Within rev-vdW-DF2, SnTiHf2Te5S3 (No. 6) is found to have an E_form of -0.84 eV per atom.
Within HSE06+D3(BJ), Sn_In in InSiTe3 (No. 162) (1 in 6) (remark: doubtful: it includes the strain energy of another functional's geometry) is found to have a ΔE_sub of 0.58 eV.
Within BEEF-vdW, ScAsTe (No. 129) is found to have an electronic density of states near the Fermi level (within about 0.4 eV) of 0.322 states/eV per atom.
Neutral O_i in Na3Fr2Br5 (No. 12) (30-atom cell) was studied in LDA (remark: doubtful: differences from other cells or methods may come from unequal k-meshes, smearings or other settings), where its highest spin moment of any atom equals 1.114 μB.
Within LDA, the (11-20) surface plane of ordered Rb0.5K2.5As (No. 156) (8.7 Å film) (remark: doubtful) is found to have a WF of 2.42 eV.
Within HSE06+D3(BJ), HfZrCl4Br4 (P2) is found to have a mixing enthalpy with respect to P2/c HfCl2Br2 and P2/c ZrCl2Br2 of -0.117 meV per atom.
Neutral V_In (site 2 of 2) in ordered In0.6Al0.4N (No. 44) (30-atom cell, from the pure elements) was studied in r²SCAN, where its E_form equals 6.20 eV.
The (0 0 1) surface plane of ordered Mg0.5Cd0.5O (No. 59) (12.8 Å film) was studied in r²SCAN, where its VBM depth below vacuum equals 5.01 eV.
Within PBEsol, Nb_Ga in rock-salt gallium nitride (1 in 27) (remark: doubtful: the moment doesn't fit the electron count, so bands are partly filled on this k-mesh) is found to have a total spin moment m_s of the cell of 0.667 μB and a highest spin moment of any atom of 0.360 μB.
Neutral V_N (next to 3 Al and 1 In) in Al4In3N7 (No. 44) (28-atom cell) was studied in r²SCAN, where its average nearest-neighbor outward relaxation at the defect site equals 0.016 Å and its largest displacement of a host atom equals 0.245 Å.
Within HSE12s, a two-dimensional crystal of LiO2Cl (No. 138) (3 layers) is found to have a VBM depth below vacuum of 5.99 eV.
Within HSE12s, Fe substituting for Mn in MnAgIn2Te4 (I-42m) (1 in 4) is found to have a total spin moment m_s of the cell of 15.76 μB and a highest spin moment of any atom of 4.651 μB.